{"compound": "Si2Cl6 adsorbed on hydroxylated monoclinic HfO2(-111), with 2.3 terminal OH, 2.3 bridging OH and 2.3 H2O per nm²", "system": "coverage 0.76 per nm², intact", "method": "rev-vdW-DF2//r2SCAN+rVV10", "remark": "not checked against measurements; at best metastable, as a reacted form is lower in r2SCAN+rVV10; a bond of the surface opens", "E_slab+ads − E_slab − E_ads,free [eV]": -1.32}
{"compound": "extra cobalt atom in organosilicate glass (SiCOH) with one methyl group per three Si", "system": "charge state +1, averaged over cells", "method": "DFT-r2SCAN", "remark": "not checked against measurements; the glass is a bond-switching model", "Em (10 Å, from lowest-energy site) [eV]": 0.72}